1. IrCo₃ in Cmmm, Zn replacing Co (Zn_{Co}) (next to 8 Co and 4 Ir), 4.17% Zn: DFT (PBEsol) a 5.080 Å, length of lattice vector b 7.088 Å, unit cell dimension c 2.569 Å, ⟨d⟩ from the doped site to its 12 NNs 2.579 Å, ΔV/V (per-atom volumes) 0.779 %